Simulation summary

Calculations on Ga6PSb5 (C2) with r2SCAN yield an average volume per atom of 27 A^3/atom.